[DFT-r2SCAN] NiFe2Mo [P4/mmm]: site-projected magnetic moment of Mo = -0.86 μB, site-projected magnetic moment of Fe = 1.96 μB, site-projected magnetic moment of Ni = -0.46 μB
[r2SCAN+rVV10] InK2As2 [C2/m]: real relative permittivity (n² − k²) at 633 nm = 11, absorptive part ε_2 of the complex permittivity for 633 nm light = 4.9
[DFT-r2SCAN] Ir2FeSr2 [Immm]: Sr-4d N(E_F) per eV per Sr atom = 0.22, Fe-3d N(E_F) per eV per Fe atom = 0.43, Ir-5d N(E_F) per eV per Ir atom = 0.49
[DFT-r2SCAN] Mo3RbSe3 [P63/m]: Mo quadrupolar coupling constant C_Q (absolute value) = 3.45 MHz, frequency of the uppermost Mo NQR line = 0.954 MHz, electric field gradient V_zz at Se = -9.25 ×10²¹ V/m², EFG asymmetry parameter η at the Se site = 0.61
[r2SCAN+rVV10] CdSHI [Pmn21]: volume = 23 A^3/atom
[DFT-HSE06] CuYSbO [P4/nmm]: computed VBM–CBM gap = 0.0 eV
[DFT-HSE06] RuFe2I8 [C2/m]: computed VBM–CBM gap = 1.4 eV
[DFT-r2SCAN] In2Mg4Sr3 [C2/m]: ρ × λ (worst axis) = 41.1 ×10⁻¹⁶ Ω m²
[DFT-r2SCAN] Cu3NaF7 [C2/c]: elastic stiffness constant C44 = 21.9 GPa, elastic stiffness constant C55 = 40.3 GPa, elastic stiffness constant C66 = 30.5 GPa, elastic stiffness constant C15 = -31.0 GPa, elastic stiffness constant C25 = 1.0 GPa, elastic stiffness constant C35 = -22.0 GPa
[DFT-r2SCAN] La2Ir3PtAs4 [P-4m2]: DOS at E_F with SOC = 0.53 per eV per atom
[DFT-r2SCAN] WTa4S8 [P63/mmc]: density of states at the Fermi level = 0.065 per eV per atom
[r2SCAN+rVV10] AgK2CsO [P4/mmm]: first-neighbor distance r(K–O) = 2.64 Å, first-neighbor distance r(Cs–O) = 2.90 Å, first-neighbor distance r(Cs–Ag) = 3.73 Å
[DFT-r2SCAN] AuLaSr [Cmcm]: lanthanum 5d occupation number per atom = 2.6, barycentre of the filled part of the La 5d band referenced to the Fermi energy = -0.98 eV, lanthanum 4f occupation number per atom = 0.1, barycentre of the filled part of the La 4f band referenced to the Fermi energy = -1.28 eV, gold 5d occupation number per atom = 9.7, barycentre of the filled part of the Au 5d band referenced to the Fermi energy = -4.55 eV
[DFT-r2SCAN] Ni3Zr2Si [R-3m]: unscreened plasma energy of the conduction electrons = 3.24 eV, unscreened plasma energy (minimum over polarisation directions) = 2.96 eV, ħω of the lowest plasmon = 17.05 eV, plasmonic figure of merit −ε′/ε″ at 633 nm = 0.24, solar absorptance at zero transmittance = 40 %, luminous transmittance of a 10 nm thick film = 24 %
[DFT-r2SCAN] Cr5InS8 [C2/m]: G = 37.5 GPa, Young's modulus (Y) = 93.6 GPa, negative ratio of transverse to axial strain = 0.25, density ρ = 4.06 g/cc, bulk modulus B = 59.6 GPa, elastic anisotropy index Aᵁ = 0.49
[DFT-r2SCAN] In9Sc2Sr [P4/mmm]: ε_2^inter(0.5 eV) = 70, ε_2^inter(0.75 eV) = 59, ε_2^inter(1 eV) = 52, ε_2^inter(1.25 eV) = 48, ε_2^inter(1.5 eV) = 40, ε_2^inter(2 eV) = 22
[DFT-r2SCAN] ZnCuY3 [Cmcm]: first-neighbor distance r(Y–Zn) = 3.00 Å, first-neighbor distance r(Y–Cu) = 3.01 Å
[DFT-HSE06] Cs3ScS3 [C2/m]: computed VBM–CBM gap = 3.6 eV
[r2SCAN+rVV10] CdSr2AsP [Cmc21]: computed lowest direct bandgap = 1.08 eV
[DFT-r2SCAN] LiNdTiO4 [P4/nmm]: mean Bader atomic volume of lithium = 3.1 Å³, mean Bader atomic volume of neodymium = 15.8 Å³, mean Bader atomic volume of titanium = 7.1 Å³, mean Bader atomic volume of oxygen = 14.4 Å³
[DFT-r2SCAN] Ir5CrMg2B2 [P4/mbm]: chromium 3d occupation number per atom = 4.9, barycentre of the filled part of the Cr 3d band referenced to the Fermi energy = -2.19 eV, iridium 5d occupation number per atom = 8.1, barycentre of the filled part of the Ir 5d band referenced to the Fermi energy = -3.25 eV, boron 2p occupation number per atom = 2.6, barycentre of the filled part of the B 2p band referenced to the Fermi energy = -5.34 eV
[DFT-r2SCAN] Nb3ScSe6 [P63/mcm]: electric field gradient V_zz at Sc = -2.94 ×10²¹ V/m², EFG asymmetry parameter η at the Sc site = 0.00, Sc quadrupolar coupling constant C_Q (absolute value) = 15.7 MHz, frequency of the uppermost Sc NQR line = 3.35 MHz, electric field gradient V_zz at Se = 3.37 ×10²¹ V/m², EFG asymmetry parameter η at the Se site = 0.95
[DFT-r2SCAN] AlCm3S6 [Cmc21]: volume = 24 A^3/atom
[DFT-r2SCAN] Al2In2Au6Sr [C2/m]: In quadrupolar coupling constant C_Q (absolute value) = 154 MHz, frequency of the uppermost In NQR line = 25.7 MHz, electric field gradient V_zz at Al = -0.56 ×10²¹ V/m², EFG asymmetry parameter η at the Al site = 0.97, Al quadrupolar coupling constant C_Q (absolute value) = 1.99 MHz, frequency of the uppermost Al NQR line = 0.529 MHz
[DFT-r2SCAN] PdCo4S8 [C2/m]: ratio of absorption cross-section to particle volume for a small sphere suspended in water at wavelengths of 400 to 700 nm = 16 μm²/μm³, ratio of absorption cross-section to particle volume for a small sphere suspended in water at wavelengths of 700 to 1350 nm = 6.3 μm²/μm³
[DFT-r2SCAN] Pd4Y [I4/m]: formation energy = -0.6 eV per atom
[DFT-r2SCAN] Ni3MgLa2Sb4 [P-4m2]: mean imaginary dielectric constant ε₂ due to interband transitions at wavelengths of 800 to 2500 nm = 25
[DFT-r2SCAN] InAu6Pd5 [Cmmm]: electric field gradient V_zz at In = 4.53 ×10²¹ V/m², EFG asymmetry parameter η at the In site = 0.26, In quadrupolar coupling constant C_Q (absolute value) = 84.6 MHz, frequency of the uppermost In NQR line = 14.0 MHz
[DFT-r2SCAN] La2Sn5 [Cmmm]: lanthanum 5d occupation number per atom = 2.3, barycentre of the filled part of the La 5d band referenced to the Fermi energy = -2.54 eV, lanthanum 4f occupation number per atom = 0.2, barycentre of the filled part of the La 4f band referenced to the Fermi energy = -1.24 eV, tin 5s occupation number per atom = 1.5, barycentre of the filled part of the Sn 5s band referenced to the Fermi energy = -7.01 eV
[DFT-r2SCAN] Ga2PdLa5 [Pbam]: electric field gradient V_zz at Pd = 9.22 ×10²¹ V/m², EFG asymmetry parameter η at the Pd site = 0.81, Pd quadrupolar coupling constant C_Q (absolute value) = 147 MHz, frequency of the uppermost Pd NQR line = 40.2 MHz, electric field gradient V_zz at Ga = 2.87 ×10²¹ V/m², EFG asymmetry parameter η at the Ga site = 0.11
[DFT-r2SCAN] hcp Cu [P63/mmc]: elastic stiffness constant C11 = 244 GPa, elastic stiffness constant C12 = 144 GPa, elastic stiffness constant C13 = 100 GPa, elastic stiffness constant C33 = 287 GPa, elastic stiffness constant C44 = 46.0 GPa
[DFT-HSE06] TbHP4O12 [P21/c] (remark: 4f levels left out): computed VBM–CBM gap = 7.7 eV